First-principles data

At the r2SCAN with HSE06's opening level, a-SiO₂/largely crystalline HfO₂ with a dipole layer of mixed oxide, 75% Gd plus 25% Dy (remark: a learned potential made the glass; 4f levels left out) shows a calculated slab band-gap energy of 4.903 eV.

At the r2SCAN with HSE06's opening level, amorphous SiO2/largely crystalline HfO2 with an oxide layer of 50% Ag and 50% Sn (remark: a learned potential made the glass) shows a calculated slab band-gap energy of 2.722 eV.